Calculated properties

A Zr atom (bonded to 4 N, and to N of the surface) of intact adsorbed Zr(NEtMe)4 on uncovered, distorted (100) face of TaN in its cubic phase (coverage 0.65 per nm²) was studied in RPBE ΔSCF on r²SCAN+rVV10 geometries (remark: its lab check passed, but had no case like this; the thin slab distorts; the surface is metastable, as it has a lower form; the slab is probably too thin, so it may be 0.4 eV off; its calibration, in a metal, may not carry over; less sure for a transition metal in a compound), where its EB(Zr 3d5/2) (EF = 0, calibrated to one experimental line) equals 180.39 eV.
Within r²SCAN, the Ca_Y–Ge_Y center in cubic Y2O3 [Ia-3] (charge 0, on the Y site with 6 O at 2.25 to 2.33 Å) is found to have a Bader charge of one O atom 1.0 Å from the defect center of -1.38 e, a Bader charge of one O atom 2.6 Å from the defect center of -1.41 e, an O Bader charge (mean of 2 atoms, 2.7 Å from defect centre) of -1.44 e, a Bader charge of one O atom 2.9 Å from the defect center of -1.46 e, a Bader charge of one O atom 3.0 Å from the defect center of -1.47 e and a Bader charge of one O atom 3.3 Å from the defect center of -1.43 e.
An O atom (bonded to 4 Zn; 2.84 Å from the defect) at an O vacancy holding one H (charge +1; as H on metal; the missing O was bonded to 2 In and 1 Zn; nearest metals Zn at 2.0 Å, In at 2.1 Å, In at 2.5 Å, Zn at 2.8 Å and Zn at 3.2 Å) in amorphous InZnO_x (In/Zn = 1/5) was studied in HSE06 on r²SCAN geometries (remark: such values missed their lab check; a learned potential made the glass), where its ¹⁷O NMR quadrupolar coupling parameter C_Q equals -1.99 MHz.
The nearest metal to an H on metal at an O vacancy holding one H (charge -1; with two electrons trapped on metals) in a-In–Ga–Zn–O with cation ratio In:Ga:Zn = 2:1:1 was studied in r²SCAN ΔSCF (remark: not checked against measurements; a learned potential made the glass; most sites may ionize in a larger cell; some sites include a lasting rearrangement of the glass; most sites are probably less stable than at charge +1), where its 1-standard-deviation spread of the In 3d XPS chemical shift over the 10 sites at which that atom is indium equals 0.20 eV and its 1-standard-deviation spread of the Zn 2p XPS chemical shift over the 13 sites at which that atom is zinc equals 0.27 eV.
Within ωB97M-V/SMD//B3LYP-D4, the cleavage of the Si-H bond of SiH2(CH3)-H (a cluster model of hydrogen-rich SiC or SiCO) by HF2⁻ in aqueous solution (3 further explicit waters, etchant at 1 mol/L, associative path) (remark: this method missed its lab check) is found to have a ΔG‡ at 25 °C (maximum rise in G from the reactants or any prior minimum) of 80.1 kJ/mol, a base-10 logarithm of the per-bond Eyring rate in s⁻¹ at 25 °C and an etchant concentration of 1 mol L⁻¹ of -1.2 and an Eyring log(k2/M⁻¹ s⁻¹) per bond at 25 °C and infinite dilution of -1.2.
An ordered monolayer of the thiol C10H5F17S (R-SH → RS* + ½ H2, R = 1H,1H,2H,2H-perfluorodecyl) on bare Rh(111) (2.3 molecules per nm², 1 per cell) was studied in BEEF-vdW on rev-vdW-DF2 geometries (remark: not checked against measurements), where its SAM formation energy per molecule vs the unfunctionalized surface and gas-phase precursor (negative if exothermic) equals -2.23 eV and its substrate workfunction (WF) before SAM deposition equals 5.36 eV.
Within r²SCAN + harmonic transition-state theory, P diffusing interstitially in Ta [Im-3m] (under 1 bar of P2, as if the solution stayed dilute and no compound formed) (remark: not checked against measurements; beyond the dilute limit, so only a formal value) is found to have a log10 permeability in atoms/(m·s) at 100 °C of 15.6, a log10 permeability in atoms/(m·s) at 400 °C of 16.7 and a log10 permeability in atoms/(m·s) at 800 °C of 17.3.
The Ni_i defect in ordered GeSe0.25S0.75 [P-1] (an ordered alloy) was studied in HSE, where its d_min(Ni–Ge), q = +2 equals 2.36 Å, its d_min(Ni–S), q = +1 equals 2.24 Å, its d_min(Ni–S), q = 0 equals 2.13 Å and its d_min(Ni–S), q = -2 equals 2.16 Å.
Within r²SCAN, Ta at the coincidence interface of Ir(111) with Ta-terminated WC-type TaN(0001) (substituting on the most open Ir site, one solute atom per 1.02 nm², matched at 16:13 surface cells, rotated by 13.9°, TaN strained by 2.7% and 2.7%) (remark: not checked against measurements; an idealized interface, with no sites tried inside the TaN) is found to have an energy change on moving the solute from a substitutional site in bulk Ir to the segregation site of 1.41 eV.
gaseous Si(SiH3)2 (name: bis(silyl)silicon) was studied in binary-encounter-Bethe (BEB) theory on G0W0 levels//ωB97X-D3(BJ) (remark: not checked against measurements), where its σ_ion (total, electron impact, 70 eV) equals 13.7 Å², its σ_ion (total, electron impact, 100 eV) equals 12.4 Å², its σ_ion (total, electron impact, 200 eV) equals 8.91 Å², its σ_ion (total, electron impact, 500 eV) equals 4.83 Å² and its σ_ion (total, electron impact, 1000 eV) equals 2.83 Å².
a single Au adatom on Mo(110) under 3% of biaxial compression was studied in transition-state theory on PBEsol with r²SCAN+rVV10's prefactor (remark: not checked against measurements), where its adatom hop rate per path along the easy diffusion direction at 25 °C equals 5e+07 s⁻¹, its adatom hop rate per path along the easy diffusion direction at 100 °C equals 3.1e+08 s⁻¹, its adatom hop rate per path along the easy diffusion direction at 250 °C equals 2.5e+09 s⁻¹ and its adatom hop rate per path along the easy diffusion direction at 400 °C equals 8.1e+09 s⁻¹.
Within r²SCAN, layered hexagonal (held flat) AlN with Ca on 8.33% of the cation sites and Hf on 8.33% of the cation sites (clamped to the wurtzite phase's (0001) plane at -3% biaxial strain, one quasi-random Al40Ca4Hf4N48 cell) (remark: not checked against measurements) is found to have an energy above the wurtzite film of 585.9 meV per formula unit.
zinc-blende-type AlN alloyed with Mg and Mo at cation fractions of 6.25% and 2.08%, respectively (stress-free, one quasi-random Al44Mg3MoN48 cell) was studied in HSE06 on r²SCAN+rVV10 geometries (remark: this method missed its lab check), where its computed energy gap (counting any defect levels) equals 2.6 eV.
Within r²SCAN, the Ca_Ti defect in Ti3SiC2 [P63/mmc] (the lowest of the inequivalent sites) (remark: not checked against measurements) is found to have a Ca impurity formation energy, referenced to bulk Ca and bulk Ti of 2.96 eV.
Within HSE, the Ag_Ti defect in antiferrodistortive SrTiO3 (charge -2, spin 1/2, about Ci symmetry, nucleus: Ti with 6 O at 1.80 to 2.02 Å, 3.89 Å from the atom with the most spin, mean of 2 alike) (remark: hardly checked against measurements for such a metal; some of the distortion may be the host's own) is found to have a ⁴⁷Ti isotropic hyperfine coupling constant of -3.91 MHz and a dipolar hyperfine constant T for ⁴⁷Ti (A∥ = a_iso + 2T) of -0.86 MHz.
A pair of substitutional ruthenium (replacing copper) and interstitial oxygen atoms in CuAl2 [I4/mcm] (θ phase structure, 96-site supercell) was studied in RPBE on rescaled r²SCAN geometries (remark: not checked against measurements), where its binding energy of the lowest-energy configuration found (positive = attractive) equals 0.123 eV.
Within r²SCAN molecular dynamics, a recoiling Mo atom in MoS2 (2H polytype, bonded to 6 S, 150-atom cell at 0 K, at r2SCAN+rVV10's lattice, kicked about 3° off [-1010], 38° from pointing at a bonded neighbour, on a line that passes 1.5 Å from the S atom 1.9 Å ahead) is found to have a peak displacement of the struck atom (35.7 eV recoil) of 3.03 Å, a peak displacement of the struck atom (39.1 eV recoil) of 4.11 Å, a peak displacement of the struck atom (42.8 eV recoil) of 3.87 Å, a peak displacement of the struck atom (46.9 eV recoil) of 4.09 Å and a peak displacement of the struck atom (51.4 eV recoil) of 4.05 Å.
the protolytic elimination of CH4 from Ta(CH3O)(CH3)2Cl2 + CH3OH to form Ta(CH3O)2(CH3)Cl2 in the gas phase was studied in ωB97X-D3(BJ), where its molar activation entropy from infinitely separated reactants along the singlet reaction path at 1 bar and 298 K equals -190.1 J/(mol K) and its ZPE contribution to ΔH‡ relative to the separated reactants on the singlet surface equals -1.6 kJ/mol.
Within ωB97X-D3(BJ), the transition state of the gas-phase ligand exchange WH2Cp2 + Al(N(CH3)2)3 → WH(N(CH3)2)Cp2 + AlH(N(CH3)2)2 (singlet path) is found to have a r(Al–H) for the bond being formed of 1.62 Å and a MBO of the forming Al–H bond of 0.69.
Within HSE, the Be_Al–C_N center in wurtzite AlN [P63mc] (in its lowest form at each charge) (remark: the pair may not be bound; its two charges lie on unlike sites or axes; not checked against measurements) is found to have a trap level Et − Ev (2-/1-) of 2.88 eV, a pressure coefficient of the (-1/-2) transition level relative to the valence band maximum of 3 meV/GPa and a pressure coefficient of the energy separation from the (-1/-2) level up to the CBM of 41 meV/GPa.
Within harmonic transition-state theory on optB88-vdW//rev-vdW-DF2, dissociation of adsorbed C2H6 into C2H5* and H* on Al-terminated Ni2Al3(10-11) (remark: the same calculation in rev-vdW-DF2 missed its lab check on barriers) is found to have a log10 of the rate constant of the forward reaction in s⁻¹ at 200 °C of 0.9, a log10 of the rate constant of the forward reaction in s⁻¹ at 300 °C of 2.6, a log10 of the rate constant of the forward reaction in s⁻¹ at 400 °C of 3.9, a lg(k_rev/s⁻¹) at 300 °C, site-normalised, unit coverages of -1.2 and a common logarithm of the reaction probability per molecule striking the surface from the gas at 300 °C of -8.8.
An ordered monolayer of the amine C10H6F17N (R-NH2 → RNH2*, R = 1H,1H,2H,2H-perfluorodecyl) on clean Au(111) single-crystal surface was studied in BEEF-vdW on rev-vdW-DF2 geometries (remark: this kind of calculation missed its lab check; without the herringbone reconstruction), where its grafting density giving the lowest per-molecule energy (of 2.29, 2.75 and 3.43) equals 2.29 molecules/nm².
Within ωB97M-V/C-PCM//B3LYP-D4, HF attack on cluster-modeled low-k organosilicate (Si(CH3)(OH)2-CH3) in water with Si-C bond rupture (3 further explicit waters, etchant at 1 mol/L, dissociative path) (remark: this method missed its lab check; the change with temperature is unreliable) is found to have a base-10 logarithm of the per-bond Eyring rate in s⁻¹ at 80 °C and an etchant concentration of 1 mol L⁻¹ of -13.6.
the silicon nitride wet-etch step in which water, aided by NH3, cleaves the Si-N bond of the model cluster Si(NH2)(OH)2-N(SiH3)2 in aqueous solution (3 further explicit waters, etchant at 1 mol/L, associative path) was studied in ωB97M-V/SMD//B3LYP-D4 (remark: this method missed its lab check; ωB97M-V's Si-N barriers are far below those from measured etch rates), where its contribution of the gas-phase electronic energy to Δ‡G at T = 25 °C equals 6.7 kJ/mol, its continuum solvation component of the Gibbs free energy barrier at 25 °C equals -17.8 kJ/mol, its ZPE correction to the activation free energy at 25 °C equals 13.3 kJ/mol, its thermal enthalpy contribution to the Gibbs free energy of activation at 25 °C equals -8.8 kJ/mol and its −TΔS contribution to ΔG‡ at 25 °C equals 74.5 kJ/mol.